According to r²SCAN+rVV10, a freestanding (100)-oriented HfO2 thin film 2 cation layers thick, cut from the ferroelectric orthorhombic Pca2_1 phase (polar c axis, coverage of 2 H2O per 25 Å² on each face) (remark: the same calculation in HSE06 missed its lab check; sensitive to the arrangement of H; the k-mesh can miss a band edge) has an ionisation energy from the bulk band edge (mean of both faces) of 6.10 eV.
At the r²SCAN+rVV10 level, a freestanding (100)-oriented ZrO2 thin film 6 cation layers thick, cut from the ferroelectric orthorhombic Pca2_1 phase (polar axis c, 1×2 cell, bare, doped with 2 N for O and 1 O vacancy per 51 Å² cell, dopants in the second cation layer) (remark: not checked against measurements; the doped film is only metastable; the k-mesh can miss a band edge) shows an IE (dopant-side face) of 7.30 eV, an ionization energy at the surface far from the dopants of 7.12 eV, an EA (surface nearest the dopants) of 3.75 eV, a far-side electron affinity of 3.57 eV and a calculated band gap Eg (counting any surface states) of 3.55 eV.